Calculated properties

Calculations on CuInCl₄ (#82) with r2SCAN+rVV10 yield an electrons per atom (filled shells, Cu 3d) of 9.8, a band centre from the valence band top (filled shells, Cu 3d) of -0.39 eV, an electrons per atom (filled shells, In 5s) of 0.8, a band centre from the valence band top (filled shells, In 5s) of -8.18 eV, an electrons per atom (filled shells, In 5p) of 1.4 and an electrons per atom (filled shells, Cl 3p) of 5.4.